* [Zn(NH3)3(OH)]⁺ dissolved in water, tetrahedral, spin multiplicity 1: B3LYP-D4/C-PCM with 12 explicit outer waters mean bond length from Zn to ammonia 2.052 Å, mean bond length from Zn to hydroxide 1.967 Å, number of hydrogen bonds donated to the outer waters 8, number of hydrogen bonds accepted from the outer waters 2